Simulation summary

DFT (PBEsol) run on trigonal YHfSbO6 (space group P312) (remark: without LO-TO splitting) finished: highest-frequency Γ mode without LO–TO splitting = 656 cm^-1
rev-vdW-DF2 run on tetragonal Ti2Pt2Ni2InAl (space group P-4m2), +0.5% [001] uniaxial strain finished: density of states N(E) averaged over approximately EF ± 0.2 eV = 0.816 states/eV per atom
N12 run on Ba2PtAu (space group Amm2) finished: atomic volume = 31.1 Å^3/atom
r2SCAN+rVV10+SOC run on monoclinic SnWS4 (space group Cm) finished: density of states N(E) averaged over approximately EF ± 0.2 eV = 0.258 states/eV per atom
SevenNet-0 (machine-learned potential) run on monoclinic La6N2O2Se3S (space group Cm) finished: bulk modulus = 52 GPa
PBEsol0 run on monoclinic SnPbGe3Si3 (space group Pm) finished: atomic volume = 24.2 Å^3/atom
r2SCAN+D3(BJ) run on monoclinic C2F4 (space group P21/c) finished: softest optical mode frequency at q = 0 (negative if unstable) = 53.38 cm^-1
BEEF-vdW run on monoclinic TiZn2Ge (space group C2/m) finished: density of states N(E) averaged over approximately EF ± 0.4 eV = 0.420 states/eV per atom
HSE06 hybrid DFT run on Sr2In2O2Te3 (space group C2/m) finished: enthalpy of formation = -1.46 eV atom⁻¹
MACE-MPA-0 (machine-learned potential) run on rhombohedral Ag3AuSe2 (space group R-3c) (remark: without LO-TO splitting) finished: highest-frequency Γ mode without LO–TO splitting = 210 cm^-1
GFN1-xTB (tight binding) run on Ga3AlP3Sb (space group Amm2) finished: G_VRH = 33.30 GPa, E_Hill = 85.53 GPa, ν (Hill average) = 0.284, Vickers hardness predicted by an empirical model = 5.029 GPa, polycrystalline longitudinal sound velocity = 5.257 km s⁻¹, aggregate shear-wave velocity VS = 2.887 km s⁻¹
DFT (PBEsol) run on tetragonal Cd2AsI (space group I-42d), at 3 GPa finished: atomic volume = 30.5 Å^3/atom